Calculated properties

| compound | space group | method | specific heat at constant volume at 298 K [J g⁻¹ K⁻¹] |
|---|---|---|---|
| SrTiSi2O7 | Cmcm | r²SCAN | 0.610 |